## a free-standing (001) film of 6 cation layers cut from tetragonal (P42/nmc) ZrO2, indexed on a 3.6 × 3.6 × 5.2 Å cell, in-plane lattice relaxed, with areas as cut, bare
r2SCAN+rVV10 results
remark: not checked against measurements; the film left that phase as it relaxed, and what it became depends on the search
ECoN in cation layer 1 from the surface (mean of both sides): 5.1
ECoN in cation layer 2 from the surface (mean of both sides): 6.2
ECoN in cation layer 3 from the surface (mean of both sides): 6.6

## freestanding (011)-oriented HfO2 thin film 8 cation layers thick, cut from the ferroelectric orthorhombic Pca2_1 phase, polar axis along c, 3 H2O adsorbed on each surface per 37 Å² cell
r2SCAN+rVV10 results
remark: not checked against measurements
eff. coordination no., cation layer 1 from the positive-polarization side: 6.6
eff. coordination no., cation layer 2 from the positive-polarization side: 6.8
eff. coordination no., cation layer 3 from the positive-polarization side: 6.6
eff. coordination no., cation layer 4 from the positive-polarization side: 6.5
eff. coordination no., cation layer 5 from the positive-polarization side: 6.5
eff. coordination no., cation layer 6 from the positive-polarization side: 6.6